DFT results

tetragonal HfAuN (100) (I4/mmm) (film thickness 5.8 Å) was studied in DFT (r2SCAN) (remark: doubtful), where its electronic density of states near the Fermi level (within about 0.2 eV) equals 0.156 states/eV per atom.

Within DFT (PBEsol), rhombohedral WB2 (tungsten diboride) (R-3m) is found to have an electronic density of states near the Fermi level (within about 0.2 eV) of 0.130 states/eV per atom.

Within PET-OMat-S (machine-learned potential), the (110) surface of Ti4FePd3 (P4/mmm) (6.0 Å film) is found to have a specific surface energy of 1.71 J m-2.

orthorhombic Al4Co4Ni4CuAg3 (Immm) was studied in MACE-MPA-0 (machine-learned potential), where its mean atomic volume equals 12.8 A^3/atom.